With DFT-PBEsol, we obtain for Hf substituting for Sc (next to 4 Cu, 7 Ga and 4 Sc) in Sc3Cu2Ga3 (Cmcm) (1 in 18) a substitution energy of 0.3 eV. With DFT-PBEsol, we obtain for Pb substituting for Al (site 1 of 2) in In2GaAl3Sb6 (P1) (1 in 9) (remark: doubtful) a substitution energy of 1.0 eV. Calculations on a Si substitutional on Al (SiAl) in In3Al2P5 (C2/m) (1 of 6 replaced) with DFT (r2SCAN) (remark: doubtful: the cells may differ in a second way, such as a distortion that only some of them made, so their differences needn't come from the stated change) yield a substitution energy of 0.5 eV. With BLYP, we obtain for a Ga substitutional on Ge (GaGe) in K4Au7Ge2 (R-3m) (1 of 4 replaced) (remark: doubtful: it includes the strain energy of another functional's geometry) a substitution energy of -0.3 eV. With r2SCAN+D3(BJ), we obtain for a Bi substitutional on Se (BiSe) (site 2 of 3) in Ga8Te4Se3S (P1) (1 of 6 replaced) a substitution energy of 2.0 eV. Calculations on a P substitutional on B (PB) in Ti2TaB6 (P6/mmm) (1 of 18 replaced) with PET-OMAD-S (machine-learned potential) yield a substitution energy of 2.6 eV. With r2SCAN+rVV10, we obtain for F substituting for O (site 6 of 6) in Sr2H3B5O11 (C2) (1 in 22) a substitution energy of 3.7 eV. With DFT (r2SCAN), we obtain for a Cr substitutional on Fe (CrFe) in CaMnFeSi2 (I-4m2) (1 of 5 replaced) a substitution energy of 0.3 eV. With r2SCAN+SOC, we obtain for a Hf substitutional on Zr (HfZr) in Sc3ZrGe2C2 (P3m1) (1 of 4 replaced) (remark: doubtful: it includes the strain energy of another functional's geometry) a substitution energy of -0.1 eV. Calculations on a Re substitutional on Sr (ReSr) in SrSnO3 (Imma) (1 of 8 replaced) with SevenNet-0 (machine-learned potential) yield a substitution energy of 8.1 eV. With PET-OMat-S (machine-learned potential), we obtain for Pb substituting for Sb in Zr6RhSb2 (P31m) (1 in 6) a substitution energy of 1.2 eV. Calculations on an O substitutional on N (ON) (site 2 of 6) in HfZrTi4N6 (P3m1) (1 of 24 replaced) with hybrid DFT (HSE06) yield a substitution energy of -1.3 eV.